{"formula": "orthorhombic Th3Ni", "sg": "Cmcm", "xc": "r2SCAN+rVV10", "E_f [eV atom⁻¹]": -0.21}
{"formula": "tetragonal Sr4As2O", "sg": "I4/mmm", "xc": "r2SCAN+rVV10", "E_f [eV atom⁻¹]": -1.88}
{"formula": "tetragonal Nb2Tc", "sg": "I4/mmm", "xc": "DFT (r2SCAN)", "E_f [eV atom⁻¹]": -0.32}
{"formula": "triclinic Sr5La5CuNi4O20", "sg": "P1", "xc": "DFT (r2SCAN)", "E_f [eV atom⁻¹]": -2.63}
{"formula": "cubic Ti3Pt", "sg": "Pm-3n", "xc": "r2SCAN+rVV10", "E_f [eV atom⁻¹]": -0.69}
{"formula": "tetragonal Ti2TaTl", "sg": "P4/mmm", "case": "no spin", "xc": "DFT (r2SCAN)", "E_f [eV atom⁻¹]": -0.03}
{"formula": "orthorhombic La2InSb", "sg": "Cmcm", "xc": "DFT (r2SCAN)", "E_f [eV atom⁻¹]": -1.07}
{"formula": "orthorhombic Na2SiAs2", "sg": "Ibam", "xc": "rev-vdW-DF2", "E_f [eV atom⁻¹]": -0.36}
{"formula": "BiTaO4", "sg": "P-1", "xc": "r2SCAN+rVV10", "E_f [eV atom⁻¹]": -2.47}
{"formula": "γ′-trinickel aluminide", "observed": "formation enthalpy = -150.8 kJ/mol (α')", "xc": "DFT (r2SCAN)", "E_f [eV atom⁻¹]": -0.42}
{"formula": "triclinic Zr15N16", "sg": "P-1", "xc": "DFT-PBEsol", "E_f [eV atom⁻¹]": -1.88}
{"formula": "rhombohedral Rb3Sc2Cl9", "sg": "R-3c", "xc": "r2SCAN+rVV10", "E_f [eV atom⁻¹]": -2.49}
{"formula": "hexagonal MnRuGe", "sg": "P-62m", "xc": "DFT (r2SCAN)", "E_f [eV atom⁻¹]": -0.33}
{"formula": "chalcopyrite lithium aluminum telluride", "xc": "r2SCAN+rVV10", "E_f [eV atom⁻¹]": -0.83}
{"formula": "tetragonal LiRhGe4", "sg": "I4/mcm", "xc": "r2SCAN+rVV10", "E_f [eV atom⁻¹]": -0.26}
{"formula": "rhombohedral Zn8O2(BO3)3(OH)3", "sg": "R32", "xc": "r2SCANh", "E_f [eV atom⁻¹]": -1.82}
{"formula": "orthorhombic La2ZrO5", "sg": "Pnma", "xc": "r2SCAN+rVV10", "E_f [eV atom⁻¹]": -3.78}
{"formula": "Mg4Hg11NiS16", "sg": "Fmm2", "xc": "r2SCAN+rVV10", "E_f [eV atom⁻¹]": -0.55}
{"formula": "zircon-type erbium orthovanadate", "xc": "DFT (r2SCAN)", "E_f [eV atom⁻¹]": -3.32}
{"formula": "tetragonal YZrSb", "sg": "I4/mmm", "xc": "DFT (r2SCAN)", "E_f [eV atom⁻¹]": -0.94}
{"formula": "RbAgHfTe3", "sg": "P21/m", "xc": "r2SCAN+rVV10", "E_f [eV atom⁻¹]": -0.91}
{"formula": "P2Te2O9", "sg": "Cc", "observed": "formation enthalpy = -2264.4 kJ/mol (298 K)", "xc": "hybrid DFT (HSE06)", "E_f [eV atom⁻¹]": -1.66}
{"formula": "tetragonal LaRuSi3", "sg": "I4mm", "xc": "DFT (r2SCAN)", "E_f [eV atom⁻¹]": -0.73}
{"formula": "hexagonal Ga7Ti32N24S", "sg": "P-6m2", "case": "no spin", "xc": "DFT (r2SCAN)", "E_f [eV atom⁻¹]": -1.64}